{"formula": "Y(OH)2F", "sg": "P21/m, monoclinic", "xc": "r2SCAN", "hole effective mass along [010] [m_0]": 1.3, "effective mass of holes at 18° to the ab-plane normal [m_0]": 3.1, "mh* (18° from a) [m_0]": 6.5}
{"formula": "C13H28N2O13", "sg": "P1, triclinic", "xc": "r2SCAN+rVV10", "mh* (2° from a) [m_0]": 4.5, "hole effective mass at 3° from the normal to the ac plane [m_0]": 20}
{"formula": "Ca2HgUS6", "sg": "R3, rhombohedral", "xc": "r2SCAN+rVV10", "basal-plane hole effective mass [m_0]": 2.2, "effective hole mass along the crystallographic c axis [m_0]": 3.1}
{"formula": "Ba4Ge2Te5Se3", "sg": "P1, triclinic", "xc": "r2SCAN+rVV10", "mh* (4° from a) [m_0]": 0.23, "hole effective mass at 4° from the normal to the ac plane [m_0]": 1.4, "effective mass of holes at 3° to the c-axis [m_0]": 1.8}